Simulation summary

## RuS (space group P4/nmm, No. 129), ultrathin sheet, layer number N = 1
vdW-DF2 results
density of states within about 0.2 eV of the Fermi energy: 0.325 states/eV per atom

## Sc3ZrPd12 (space group P4/mmm), neutral Sc vacancy (site 2 of 2), 32-atom cell, from the pure elements
PBEsol results
E_f: 5.3 eV

## L12 AuCu3, Ag(Cu), substituted fraction x = 1/24
r2SCAN results
density of states within about 0.4 eV of the Fermi energy: 0.283 states/eV per atom

## Co4Ru3Ni (space group P-4m2, No. 115)
HSE06 results
computed band-gap energy: 0.0 eV